DFT results

We ran PBE on Y2AlSc4N7 [C2/m] and found that its ΔH<sub>mix</sub> relative to Y<sub>3</sub>Sc<sub>4</sub>N<sub>7</sub> (C2/m) and Al<sub>3</sub>Sc<sub>4</sub>N<sub>7</sub> (C2/m) is 59.16 meV/atom.

When La<sub>8</sub>O<sub>4</sub>Se<sub>7</sub>S [P1, #1] is calculated with MACE-MPA-0 (machine-learned potential), the incompressibility is 65 GPa.

We ran PBE on a (11-20)-oriented surface of BiAs [R3m, #160] (12.6 Å film) (remark: doubtful: the gap is so narrow that the bands may be crossed or inverted) and found that its calculated smallest direct gap is 0.451 eV.

We ran PBE on the (11-20) surface of NbSiC2 [P3m1] (8.0 Å film) and found that its surface energy is 1.7 J m-2.